Simulation summary

Crystal & Space group & System & Method & Remark & Result \\
\hline
reaction Ru(C6H6)(tmm)* → Ru(C6H6)* + tmm* on Ru(0001) precovered with 10.1 O per nm² & - & 1.59 nm² cell, tmm: trimethylenemethane & harmonic transition-state theory on optB88-vdW//rev-vdW-DF2 & the same calculation in rev-vdW-DF2 missed its lab check on clean surfaces' barriers; the path may rise further; only an estimate, as no saddle converged; may be too fast, as any rise to the separated fragments isn't counted & log10 of the forward rate constant in s⁻¹ (200 °C) 5.5; log10 of the forward rate constant in s⁻¹ (300 °C) 6.6; log10 of the forward rate constant in s⁻¹ (400 °C) 7.5; log10 of the reaction probability per collision from the gas (300 °C, if the layer doesn't block it) -0.8 \\
amorphous ternary oxide containing indium and zinc in a mole ratio of 2 to 1 & - & O atom (bonded to 2 In and 2 Zn; 2.99 Å from the defect) at two interstitial H from a split H2 (charge 0; as one H on metal and a hydroxyl; the metals nearest to either H are Zn at 1.6 Å, Zn at 1.7 Å, In at 2.6 Å, Zn at 2.6 Å and In at 2.6 Å) & r²SCAN & not checked against measurements; a learned potential made the glass; with the core hole its sign may differ & initial-state O 1s binding-energy shift (relative to its element's mean in the defect-free film) -0.07 eV; initial-state O 1s binding-energy shift (relative to the same atom without the defect) 0.04 eV \\
amorphous In-Ga-Zn oxide (In:Ga:Zn = 3:1:1) & - & O atom (bonded to 4 In; 3.88 Å from the defect) at an O vacancy (charge +2; the missing O was bonded to 1 In, 1 Ga and 1 Zn; nearest metals In at 2.1 Å, Ga at 2.1 Å, Zn at 2.4 Å, In at 3.2 Å and Ga at 3.3 Å) & r²SCAN & not checked against measurements; a learned potential made the glass; without the cell's charged background, about 0.2 eV higher per unit of positive charge; with the core hole its sign may differ & initial-state O 1s binding-energy shift (relative to its element's mean in the defect-free film) 0.34 eV; initial-state O 1s binding-energy shift (relative to the same atom without the defect) 0.12 eV \\
β-Si3N4(10-10) with 4.5 × 10¹⁴ NH2/cm² and 4.5 × 10¹⁴ NH/cm² & - & etch step (*N)2SiF2 + HF(g) + HF(g) → (*N)SiF3 + *NH + HF(g) (HF breaking the Si-N back bond, with a second HF as the proton's relay; once the site has reacted with 1 HF), 1.32 nm² surface cell & HSE06-D3(BJ)//r2SCAN+rVV10 & r2SCAN+rVV10 missed its lab check on barriers; a higher saddle may lie on the way & transition-state energy (relative to the separated reactants) 0.44 eV; reverse barrier (from the adsorbed products) 1.98 eV \\
A-type La2O3 & - & point defect Sb_La, charge state +1, total spin 1/2, approximate point group C3v & HSE06 & this charge is never the stable one & net spin on all the La atoms 0.02 electrons; net spin on all the O atoms 0.60 electrons; net spin on all the Sb atoms 0.37 electrons \\
the reaction Ir(acac)(CO)2* → Ir(acac)(CO)* + CO* on Ir(211) precovered with 2.2 Si per nm² & - & 1.82 nm² cell, acac: acetylacetonate & optB88-vdW//rev-vdW-DF2 & the same calculation in rev-vdW-DF2 missed its lab check on clean surfaces' barriers; it binds differently on the clean surface & energy of the transition state less that on the clean surface, both relative to the gas 1.02 eV \\
AlN & - & Zr_Al–H_i pair, charge -1, spin 1/2, about Cs symmetry, nucleus: Zr with 1 H at 1.85 Å and 5 N at 2.09 to 2.81 Å, part of the defect and with the most spin & r2SCAN on HSE06 geometries & - & net spin on the atom (in its Voronoi cell) 0.497 electrons \\
the reaction Ru(acac)2(CO)2* → Ru(acac)(CO)2* + acac* on Al-terminated RuAl(100) precovered with 1.9 acac per nm² & - & 1.61 nm² cell, acac: acetylacetonate & harmonic transition-state theory on optB88-vdW//rev-vdW-DF2 & the same calculation in rev-vdW-DF2 missed its lab check on clean surfaces' barriers; an adsorbed state may be short-lived; the barrier may be far too high, as the path may not begin at the reactant's lowest pose; may be too fast, as any rise to the separated fragments isn't counted & log10 of the forward rate constant in s⁻¹ (200 °C) -2.0; log10 of the forward rate constant in s⁻¹ (300 °C) 0.8; log10 of the forward rate constant in s⁻¹ (400 °C) 2.7 \\
GaAs(110) + 3.0 F/nm² (adsorbed on the bare surface) & - & 1.35 nm² surface cell & r2SCAN+rVV10 & a rebuilt layer, which a real surface needn't reach & mean Bader charge before the modification (surface Ga bonded to 1 F of the added atoms) 0.70 e; mean Bader charge after the modification (surface Ga bonded to 1 F of the added atoms) 1.00 e; mean length of the intact back bonds to As before the modification (surface Ga bonded to 1 F of the added atoms) 2.438 Å; mean length of the intact back bonds to As after the modification (surface Ga bonded to 1 F of the added atoms) 2.439 Å \\
gas-phase formation of Sn(NH2)3Cl and HCl from Sn(NH2)2Cl2 and NH3 by protonolysis & - & - & r2SCAN-D4//ωB97X-D3(BJ) & - & reaction enthalpy at 298 K 84.3 kJ/mol \\
bare monoclinic HfO2 (-111) slab & - & band of the antisymmetric Hf-O stretch of O bonded to four Hf (mixed with the antisymmetric Hf-O stretch of O bonded to three Hf; one mode per cell) at the reacting site after the step HfCl4 → HfCl3* + Cl*, cell area 1.3 nm² & r2SCAN+rVV10 & the product may have lower forms; less sure, as it couples to atoms that were held & share of the named motion in the band 63 % \\
alpha-cristobalite SiO2 (101) surface, single silanol coverage 4.9 /nm² & - & reaction O-WCl4* + ZnEt2 → O-WEtCl3* + ZnEtCl (ligand swap with a co-reactant; following O-H* + WCl5 → O-WCl4* + HCl; the grafted W is bonded to one O and one OH of the surface), 1.63 nm² surface cell & HSE06-D3(BJ)//r2SCAN+rVV10 with a ωB97M-V cluster correction & not checked against measurements & adsorption energy before reaction (negative if bound) -0.81 eV; reaction energy (from the separated reactants to the separated products) -0.81 eV; reaction energy (from the separated reactants to the adsorbed products, before desorption) -1.66 eV; desorption energy of the gaseous product 0.84 eV \\
SiH4 adsorbed on Si-terminated MnP-structured RhSi(011) (b < a < c) precovered with 8.8 Cl nm⁻² & - & surface cell area 1.58 nm² & optB88-vdW//rev-vdW-DF2 & the same calculation in rev-vdW-DF2 missed its lab check on clean surfaces & adsorption energy (negative if bound) -0.27 eV \\
wurtzite ZnO & P63mc & Tc on Zn's site, charge +3, spin 1, about C3v symmetry, nucleus: O with 4 Zn at 1.93 to 1.99 Å, 3.98 Å from the atom with the most spin, mean of 6 alike & PBEsol on HSE06 geometries & - & isotropic ¹⁷O hyperfine coupling a -2.12 MHz; axial ¹⁷O hyperfine coupling b (A∥ = a + 2b) -0.51 MHz; quadrupole coupling eQVzz/h of ¹⁷O -0.33 MHz; net spin on the atom (in its Voronoi cell) 0.006 electrons \\
Si-H cleavage by HF2⁻(aq) in SiH(SiH3)2-H (cluster model for Si) & - & 1 further explicit water, etchant at 1 mol/L, associative path & LC-ωPBE-D3(BJ)/SMD//B3LYP-D4 & this method missed its lab check; the change with temperature is unreliable; rough, as its top isn't a saddle; with so few waters the barrier may be far off & log10 of the Eyring rate per bond in s⁻¹ (80 °C, 1 mol/L of etchant) -1.0 \\
bare Cu(111) & - & S atom (bonded to H and C, and to Cu of the surface) of intact adsorbed HexSH, coverage 0.67 per nm² & RPBE ΔSCF on r2SCAN+rVV10 geometries & its lab check passed, but had no case like this & core-level S 2p3/2 binding energy (from the Fermi level, calibrated to one measured line) 163.60 eV \\